First-principles data

formula & symmetry & case & theory & remark & spin density integrated over the atom's Voronoi cell [electrons] \\
\hline
m-HfO2 & - & complex formed by oxygen-site nitrogen and a copper interstitial defect (N_O–Cu_i), charge +1, spin 1/2, on the O site with 3 Hf at a mean 2.08 Å, about C1 symmetry, nucleus: Hf with 6 O at 2.05 to 2.25 Å, 1 N at 2.10 Å and 1 Cu at 2.52 Å, 2.52 Å from the atom with the most spin & r2SCAN on HSE06 geometries & - & 0.001 \\
4H-SiC & P63mc & rhodium interstitial defect (Rh_i), 4H polytype, charge +1, spin 1, about C3v symmetry, nucleus: Rh with 6 Si at 2.17 to 2.58 Å and 6 C at 2.18 to 2.33 Å, part of the defect and with the most spin & r2SCAN on HSE06 geometries & the ground state is unsure & 1.045 \\